{"formula": "cubic LiMgPd₂", "sg": "No. 225", "xc": "r2SCAN", "C44 [GPa]": 52.65, "Hill-averaged Poisson ratio": 0.317, "longitudinal wave speed cL in a polycrystal [km s⁻¹]": 4.535, "transverse sound velocity vt of the polycrystalline aggregate [km s⁻¹]": 2.348, "elastic Debye temperature θD [K]": 320.9}
{"formula": "rhombohedral Mn₂OSe", "sg": "No. 166", "xc": "PET-OMat-S (machine-learned potential)", "C44 [GPa]": 35.58}
{"formula": "rhombohedral AsBInP", "sg": "No. 160", "xc": "LDA", "C44 [GPa]": -9.66}
{"formula": "hexagonal CoCuPt₂", "sg": "No. 187", "xc": "PET-OMat-S (machine-learned potential)", "C44 [GPa]": 62.80, "Hill-averaged Poisson ratio": 0.320, "longitudinal wave speed cL in a polycrystal [km s⁻¹]": 4.460, "transverse sound velocity vt of the polycrystalline aggregate [km s⁻¹]": 2.295, "elastic Debye temperature θD [K]": 319.1}
{"formula": "Mg3Zn2O5", "sg": "R-3m", "xc": "SevenNet-l3i5+D3(BJ) (machine-learned potential)", "C44 [GPa]": 75.87}
{"formula": "wurtzite InSb", "xc": "PET-OMat-S (machine-learned potential)", "C44 [GPa]": 16.24, "Hill-averaged Poisson ratio": 0.293, "empirically predicted hardness HV [GPa]": 2.894, "longitudinal wave speed cL in a polycrystal [km s⁻¹]": 3.489, "transverse sound velocity vt of the polycrystalline aggregate [km s⁻¹]": 1.888, "elastic Debye temperature θD [K]": 189.0, "measured": "InSb (F-43m): longitudinal speed of sound 3.8 km/s, transverse speed of sound 1.91 km/s (293 K); InSb (sphalerite, F-43m): Poisson's ratio 0.27, Vickers hardness 2.2 GPa (50 g load); InSb (zincblende, F-43m): Debye temperature 200 K (0 K)"}
{"formula": "Mo", "sg": "Im-3m", "xc": "PBEsol", "C44 [GPa]": 111.2, "Hill-averaged Poisson ratio": 0.302, "longitudinal wave speed cL in a polycrystal [km s⁻¹]": 6.656, "transverse sound velocity vt of the polycrystalline aggregate [km s⁻¹]": 3.542, "elastic Debye temperature θD [K]": 474.1, "measured": "C44 110 GPa (bcc), Poisson's ratio 0.32 (bcc, 298 K), longitudinal speed of sound 6475 m/s, or 6.475 km/s (293 K), transverse speed of sound 3.569 km/s (cubic, 0 K), Debye temperature 380 K (approximate value)"}
{"formula": "trigonal In₂LuO₆Sc", "sg": "No. 164", "xc": "MACE-MPA-0 (machine-learned potential)", "C44 [GPa]": 66.30, "Hill-averaged Poisson ratio": 0.337, "longitudinal wave speed cL in a polycrystal [km s⁻¹]": 5.871, "transverse sound velocity vt of the polycrystalline aggregate [km s⁻¹]": 2.910, "elastic Debye temperature θD [K]": 406.6}